formula; space group; system; theory; remark; result
AgS2SeY4; #10; neutral Ag on the Se site, 32-atom cell; r²SCAN; -; "average outward relaxation of the first-neighbor shell around the defect 0.031 Å; maximum host-atom displacement 0.213 Å"
Sn3Bi6SbAs2; C2/m; -; LDA; -; calculated electronic band gap 0.00 eV
chalcopyrite CdSnP2; I-42d; -; r²SCAN; -; "Hill-averaged shear modulus GH 31.77 GPa; Young's modulus (Voigt–Reuss–Hill average) 82.02 GPa; elastic stiffness c11 93.03 GPa; elastic stiffness c12 50.99 GPa; elastic stiffness c13 52.26 GPa; elastic stiffness c33 90.94 GPa"
Se2TeZn3; #9; -; PET-OMAD-S (machine-learned potential); -; "Hill-averaged shear modulus GH 25.78 GPa; Young's modulus (Voigt–Reuss–Hill average) 67.16 GPa; isotropic Poisson ratio (VRH) 0.303; longitudinal sound speed in the polycrystalline material 4.062 km s⁻¹; shear sound speed (polycrystalline) 2.161 km s⁻¹; θD from the mean sound velocity 248.7 K"
BaLa4; I4/mmm; (101) surface, 11.0 Å film; HSEsol; -; work function Φ 2.79 eV
La2Zr2O5Te2; I4/mmm; neutral O vacancy (4-fold site), 33-atom cell, from the pure elements; r²SCAN; -; formation enthalpy 6.65 eV
Co6Ga5Ge; Cmmm; (010) surface, 6.0 Å film; GGA-PBEsol; -; specific surface energy 1.56 J/m²
Sc3SiTe2; #12; (010) slab, 6.0 Å film; HSE; -; density of electronic states g(E) within roughly 0.2 eV on either side of the Fermi level 0.379 states/eV per atom
Bi3SbY4; #13; Te-on-Bi substitution (site 3 of 3), 8.33% Te; LDA; doubtful; density of electronic states g(E) within roughly 0.4 eV on either side of the Fermi level 0.194 states/eV per atom
Fe4Sn6Y; -; (001) surface slab, about 9 Å thick (on the ordered crystal's own axes), with Ge for the outermost Sn; HISS; -; total magnetic moment per atom 0.95 Bohr magnetons per atom
TiW2NbO8; Cmmm; (100) surface, 10.1 Å film; MS1; doubtful: it includes the strain energy of another functional's geometry; specific surface energy 1.11 J/m²
NTiZr2; #71; (100) slab, 9.9 Å film; HSE; -; density of electronic states g(E) within roughly 0.2 eV on either side of the Fermi level 0.588 states/eV per atom
ordered Mg0.25Cd0.75S0.25Te0.75; #160; (11-20) slab, 11.2 Å film; HSE; -; calculated electronic band gap 2.26 eV
HfTe; #129; two-dimensional structure, 1 layer; r2SCAN+D3(BJ); -; cleavage energy 0.59 J/m²
Ta2NbIn2Se6; C2; Hf substituting for Ta, 1 in 6; HSE; -; density of electronic states g(E) within roughly 0.4 eV on either side of the Fermi level 0.238 states/eV per atom
Ca6PtRh; #163; neutral Pt monovacancy, 32-atom cell; HSE; -; density of electronic states g(E) within roughly 0.4 eV on either side of the Fermi level 0.497 states/eV per atom